Task: estimate the PBE result for tetragonal ScGaInSb3 in I4mm.
Answer: computed band gap Eg 0.00 eV

Task: estimate the PBEsol result for trigonal In3CuCo in P3m1 (under biaxial strain of +2% in the (11-20) plane).
Answer: computed band gap Eg 0.00 eV

Task: estimate the GFN1-xTB (tight binding) result for GeSi7 in Amm2 (at 1.5 GPa).
Answer: computed band gap Eg 0.23 eV

Task: estimate the LDA result for In2TeS in Ama2 (at 4 GPa).
Answer: computed band gap Eg 0.00 eV

Task: estimate the LAK result for cubic BiIn in F-43m (under biaxial strain of +1% in the (110) plane).
Answer: computed band gap Eg 0.00 eV

As measured, TiBaO3 (Pm-3m) has a band gap of 3.41 eV (thermal gap from high-temperature equilibrium conductivity (above 600 C), conductivity minimum vs PO2).
Task: estimate the PBE0 result for cubic perovskite TiBaO3.
Answer: computed band gap Eg 3.98 eV

Task: estimate the PBE+D3(BJ) result for a 2D slab of ordered Hg0.5Zn0.5Br2.
Answer: computed band gap Eg 2.10 eV

Q: What does PBE give for orthorhombic Hf2LaNaO6 in Amm2?
A: The computed band gap Eg is 3.72 eV.